Within DFT-r2SCAN, 2H-SiC [P63mc] is found to have a maximum phonon frequency of 979 cm^-1, a maximum ωLO(Γ) of 979 cm^-1, an average phonon wavenumber of 602 cm^-1, a first-moment Debye temperature of 1155 K, a max. phononic bandgap width of 122 cm^-1 and a zero-point energy correction of 111.9 meV/atom. Experiment gives it a zone-centre LO phonon of 968 cm⁻¹ (2H, A1, axial optic, Raman spectroscopy). Experiment gives SiC (3C, F-43m) a Debye temperature of 1200 K (quoted as acoustic-phonon Debye temperature, approximate). Within r²SCAN+U, CuMnO2 [C2/m] is found to have a mean Cu on-site force constant of 174 N/m, a mean Mn on-site force constant of 303 N/m and a mean O on-site force constant of 227 N/m.